FrRb3Br4 in Cmmm, no. 65 / DFT-PBEsol / lowest optical phonon at the zone centre (negative if imaginary): 26.78 cm⁻¹ / mean electronic relative permittivity: 2.639 / long-wavelength refractive index (mean over directions): 1.625
SrMgAgSn2 in I-4m2, no. 119 / DFT-HSE06 / lowest optical phonon at the zone centre (negative if imaginary): 43.71 cm⁻¹
LaAuGa6 in P4/mmm, no. 123, +1% biaxial strain parallel to (100) / DFT-PBEsol / lowest optical phonon at the zone centre (negative if imaginary): 46.25 cm⁻¹
CsRb2TlCl6 in R3 / DFT-PBEsol / lowest optical phonon at the zone centre (negative if imaginary): 39.79 cm⁻¹ / mean electronic relative permittivity: 2.719 / long-wavelength refractive index (mean over directions): 1.649 / birefringence (extraordinary less ordinary index): -0.008
LaAuZn3 in I4mm, no. 107 / PET-OMAD-S (machine-learned potential) / lowest optical phonon at the zone centre (negative if imaginary): 66.49 cm⁻¹
TaPt2Cu in I4/mmm, no. 139 / DFT-HSE06 / lowest optical phonon at the zone centre (negative if imaginary): 121.8 cm⁻¹
Sc2AgGa3 in Pmm2, no. 25, under 16 GPa pressure / PET-OMat-S (machine-learned potential) / lowest optical phonon at the zone centre (negative if imaginary): 75.70 cm⁻¹
PtPbBiO6 in P312, no. 149, -1.2% biaxial strain parallel to (0001) / DFT-HSE06 / lowest optical phonon at the zone centre (negative if imaginary): 84.90 cm⁻¹
CdZn3SSe3 in Cm, no. 8 / Stillinger-Weber (force field) / lowest optical phonon at the zone centre (negative if imaginary): 78.99 cm⁻¹
Ni2AuCu in Cmmm, no. 65 / DFT-HSE06 (remark: doubtful) / lowest optical phonon at the zone centre (negative if imaginary): 80.43 cm⁻¹
WPtCu in P-6m2, no. 187 / DFT-HSE06 / lowest optical phonon at the zone centre (negative if imaginary): 65.57 cm⁻¹
double perovskite LiLa2NbO6, +1% biaxial strain parallel to (001) / DFT-r2SCAN / lowest optical phonon at the zone centre (negative if imaginary): 62.12 cm⁻¹ / mean electronic relative permittivity: 4.566 / long-wavelength refractive index (mean over directions): 2.137
Zr4RuCu in Cmmm, no. 65, -1% biaxial strain parallel to (100) / DFT-r2SCAN / lowest optical phonon at the zone centre (negative if imaginary): 93.45 cm⁻¹
Zr2HfS2Se4 in P3m1, no. 156, cell parameters taken from Zr2PtS2Se4 / rVV10 / lowest optical phonon at the zone centre (negative if imaginary): 27.41 cm⁻¹
Co5As in Cmmm, no. 65 / DFT-PBEsol / lowest optical phonon at the zone centre (negative if imaginary): 115.0 cm⁻¹
Ba4O3 in P-43m, no. 215 / DFT (LDA) / lowest optical phonon at the zone centre (negative if imaginary): 76.22 cm⁻¹